Computed values

compound  system  theory  remark  Arrhenius activation energy of desorption of the gaseous product (250 °C) [eV]  log10 of the rate constant of desorption of the gaseous product in s⁻¹ (250 °C)
amorphous HfO2 with 6.7 OH per nm²  reaction O-H* + Hf(OiPr)4 → O-Hf(OiPr)3* + iPrOH (Hf(OiPr)4 = tetraisopropoxohafnium), 2.39 nm² cell, gas at 10 Pa  transition-state theory on HSE06-D3(BJ)//r2SCAN+rVV10  not checked against measurements; one patch of a glass that a learned potential made  0.70  10.6